First-principles data

At the GGA-PBEsol level, Zr4Co3NiSi4 [Pm, no. 6] (+1.5% shear deformation between [010] and [001]) shows a calculated band gap of 0.00 eV.

According to SCAN, ordered ScP0.5Sb0.5 [P6_3/mmc, no. 194] has a formation energy of -1.34 eV per atom.

At the MACE-MPA-0 (machine-learned potential) level, Ta3Fe5 [R32, no. 155] shows a lowest optical phonon at the zone centre (negative if imaginary) of 72.06 cm⁻¹.

At the GGA-PBEsol level, TiCo3 [Pm-3m, no. 221] (constrained to the ZrCo3 lattice) shows a net magnetic moment of 0.68 μB per atom.